{"formula": "NbTa2Mo", "sg": "F-43m, no. 216", "xc": "DFT-r2SCAN", "intrinsic resistivity at 300 K [μΩ·cm]": 11.2}
{"formula": "Cs2LiAgThO4", "sg": "Cm, no. 8", "xc": "DFT-HSE06", "remark": "without LO-TO splitting", "highest optical phonon frequency at Γ [cm^-1]": 599}